Computed values

formula & symmetry & case & method & remark & result \\
\hline
CaZrFe$_4$Si$_4$ & No. 123 & - & PBEsol & - & density of states within about 0.4 eV of the Fermi level 0.973 states/eV per atom; spin polarisation near the Fermi level -8.11 % \\
Hf3TiSe5Te3 & P3m1 & Cl substituting for Se (site 5 of 5), 5% Cl & r²SCAN+D3(BJ) & - & density of states within about 0.4 eV of the Fermi level 0.332 states/eV per atom \\
ZrTaCo$_4$ & No. 216 & - & AM05 & - & density of states within about 0.4 eV of the Fermi level 1.435 states/eV per atom; spin polarisation near the Fermi level -18.57 %; largest spin moment on one atom 0.501 μB \\
Pd5Te & C2/m & - & vdW-DF3-opt2 & doubtful: the average over energy may be far from the value at the Fermi level itself, and can even change the other way & density of states within about 0.4 eV of the Fermi level 0.847 states/eV per atom \\
SnGe$_2$Si$_2$ & No. 44 & - & PBEsol & - & density of states within about 0.4 eV of the Fermi level 0.062 states/eV per atom \\
Sc$_5$SeS$_5$ & No. 12 & - & HISS & - & density of states within about 0.4 eV of the Fermi level 0.291 states/eV per atom \\
LaIrAl$_6$ & No. 123 & Y replacing La (Y$_{La}$), 1-in-4 replacement & optB88-vdW & - & density of states within about 0.4 eV of the Fermi level 0.325 states/eV per atom \\
TaNb$_4$W$_5$ & No. 123 & - & r²SCAN+rVV10 & - & density of states within about 0.4 eV of the Fermi level 0.707 states/eV per atom \\